DFT results

When a surface Cu atom (bonded to 9 Cu, and to Cl of the adsorbate; 0.1 Å above the adsorbate-free surface's top heavy atom; one of 4 alike) beside reacted MoOCl4 (split into Cl3MoO (on Cu) and Cl (on Cu)) on bare (111)-oriented copper surface (adsorbed at an areal density of 1.14/nm²) is calculated with r2SCAN ΔSCF on r2SCAN+rVV10 geometries (remark: its lab check passed, but had no case like this; other products may be lower), the core-level Cu 2p3/2 binding energy (from the Fermi level, calibrated to one measured line) is 932.53 eV, the core-level Cu 2p3/2 binding-energy shift (relative to the substrate's own line) is -0.27 eV, the initial-state part of the Cu 2p3/2 shift (relative to the substrate's own line) is -0.42 eV and the final-state (screening) part of the Cu 2p3/2 shift (relative to the substrate's own line) is 0.15 eV.